DFT results

the gas-phase dissociative electron attachment e⁻ + Mn(OH)(CO)3 → Mn(CO)3⁻ + OH by ωB97M-V//ωB97X-D3(BJ) (remark: not checked against measurements; the double hybrid and the other functionals disagree; a ground state's spin is unsure; spin-contaminated) => thermochemical threshold at 0 K 3.08 eV
interstitial oxygen in amorphous indium gallium zinc oxide (In:Ga:Zn = 2:3:1), mean over sites, Fermi level at the conduction band minimum, against ½O2 by HISS (remark: a learned potential made the glass; not checked against measurements, and a related check on crystals missed) => formation energy of the defect in the 0 charge state 0.98 eV, formation energy of the defect in the -2 charge state -2.06 eV
bare Ru(0001), reaction Hf(NMe2)4 → Hf(NMe2)3* + NMe2* (Hf(NMe2)4 = tetrakis(dimethylamido)hafnium) at a full inhibitor layer of 1-hexyne (bound by BuCCH → C6H9* + ½ H2; 6.3 per nm²), 1.57 nm² cell by r2SCAN+rVV10 (remark: not checked against measurements; a structure isn't fully relaxed; a surface atom is drawn up, over an unknown barrier; from a constrained structure, not a true saddle) => ΔE_TS (vs. separated reactants) 7.81 eV, surface reaction barrier starting from the adsorbed state 8.46 eV, ΔE_TS, inhibited minus uninhibited surface, each at its best site 11.01 eV
single Ag adatom on clean AlN(10-10), unreacted with the surface by HSE06+D3(BJ)//r2SCAN+rVV10 (remark: the same calculation in r2SCAN+rVV10 missed its lab check) => single-atom adsorption strength relative to the gas-phase atom (higher = more strongly bound) 1.57 eV
geminal-silanol-terminated α-quartz SiO2(0001) (9.7 OH nm⁻²), etch step (*O)2SiF2 + CH3F(g) → (*O)SiF3 + *OCH3 (CH3F breaking the Si-O back bond), 1.44 nm² cell by r2SCAN+rVV10 => E_HOMO (slab, before reaction, vs. vacuum) -8.17 eV, E_LUMO − E_vac of the slab before reaction -1.95 eV, change in the slab's outward dipole per simulation cell from the unreacted surface to the products before desorption -0.10 e Å
M-phase (P21/c) HfO2 (001) film with 6 layers of metal ions and vacuum on both sides, at -3% biaxial strain, bare by r2SCAN+rVV10 (remark: not checked against measurements; the k-mesh can miss a band edge) => E_vac − E_CBM(bulk) averaged over both faces 3.40 eV
clean Si0.5Ge0.5(100) p(2x2) slab with tilted dimers, one impact of a neutral 25 eV Ar atom, incident along the normal, on a line that passes 0.68 Å from Ge 4.4 Å below the top and 1.25 Å from Si 5.8 Å below the top, slab at 0 K, depths below the host's highest atom, negative above it by r2SCAN molecular dynamics (remark: one trajectory, not a mean) => projectile–nearest-atom separation at 38.1 fs 2.31 Å, projectile–nearest-atom separation at 45.3 fs 2.05 Å, projectile–nearest-atom separation at 54.7 fs 1.61 Å, projectile–nearest-atom separation at 94 fs 2.52 Å, projectile–nearest-atom separation at 215.2 fs 2.69 Å, projectile–nearest-atom separation at 359.2 fs 3.25 Å
butanal adsorbed on TiN(111), with a full layer of NH in the places of the next N, coverage 1.08 per nm², intact by r2SCAN+rVV10 (remark: an idealized termination) => surface distortion energy 0.02 eV, adsorbate distortion energy 0.00 eV, interaction energy of the deformed adsorbate and surface -0.52 eV, nonlocal dispersion contribution to the adsorption energy -0.33 eV
the gas-phase dissociation W(CO)5 → W(CO)4 + CO by B2GP-PLYP-D3(BJ)//ωB97X-D3(BJ) (remark: not checked against measurements) => bond dissociation energy at 0 K 1.99 eV
reaction Co(Cp)* + H* → Co* + CpH* on Co(0001) by harmonic transition-state theory on RPBE//rev-vdW-DF2 (remark: only an estimate, as no saddle converged) => log10 of the forward rate constant in site⁻¹ s⁻¹ at 200 °C and unit coverages -9.2, log10 of the forward rate constant in site⁻¹ s⁻¹ at 300 °C and unit coverages -5.5, log10 of the forward rate constant in site⁻¹ s⁻¹ at 400 °C and unit coverages -2.9, log10 of the reverse rate constant in s⁻¹ at 300 °C, per site at unit coverages 6.1
diamond cubic Si (Fd-3m), V_{Si}–H_{i} pair, net spin 1 μB at charge 0 and 2 μB at charge -1 by DD-r2SCAN (remark: the spin is unsure; such values missed their lab check) => E_em for electron capture at q = 0 (vertical, if radiative) 0.19 eV, optical ionization energy (vertical) for electron detrapping from charge -1 0.59 eV, vertical emission energy for radiative capture of a hole by the defect in charge state -1 0.56 eV, E_opt (vertical), hole photoionization to the valence band from charge 0 0.96 eV
gas-phase ion-pair formation e⁻ + Ti(MeCp)Br3 → TiBr3⁻ + MeCp⁺ + e⁻ by ωB97M-V//ωB97X-D3(BJ) (remark: not checked against measurements; a ground state's spin is unsure) => thermochemical threshold at 0 K 8.59 eV
pristine tetragonal SrTiO3(001) with SrO termination, etch step *Sr + *OH + HCl(g) → *Sr-Cl + H2O(g) (HCl turning OH into H2O, with its Cl going to Sr; once the site has reacted with 1 HCl), 1.21 nm² cell by r2SCAN+rVV10 (remark: the saddle covers only a later part of the step) => net Bader charge on the reacting Ti atom at the saddle point 2.31 e, net Bader charge on the reacting O atom at the saddle point -1.38 e, net Bader charge on the reacting Cl atom at the saddle point -0.40 e, net Bader charge on the reacting H atom at the saddle point 0.36 e
S on W sites at the (211) twin boundary in C11b WSi2, substituting on the most open W site, one solute atom per 0.85 nm² by r2SCAN (remark: not checked against measurements) => ΔE_seg from a substitutional site in bulk WSi2 (negative = attractive) -1.75 eV
amorphous Al2O3 surface bearing 7.2 OH groups per nm², reaction Mo(CO)6 → Mo(CO)5* + CO at a full inhibitor layer of HCOOH (bound by HCOOH + OH* → CHO2* + H2O; 4.5 per nm²), less one molecule per cell,, 1.11 nm² cell, gas at 10 Pa by transition-state theory on rev-vdW-DF2//r2SCAN+rVV10 (remark: not checked against measurements; one patch of a glass that a learned potential made; the slab has a lower form; with estimated vibrations) => log10(k/s⁻¹) from the adsorbed state at 250 °C -1.6
amorphous Si2N2O with 1.7 NH2, 3.4 OH and 3.4 NH per nm², reaction N-H* + SiH3Me → N-SiH2Me* + H2 (SiH3Me = methylsilane), 1.18 nm² cell by ωB97M-V//r2SCAN+rVV10 (remark: r2SCAN+rVV10 missed its lab check on barriers; its edge-sharing tetrahedra may be unusually reactive; one patch of a glass that a learned potential made; the slab has a lower form) => surface reaction barrier starting from the adsorbed state 1.64 eV, ΔE_TS (vs. separated reactants) 1.20 eV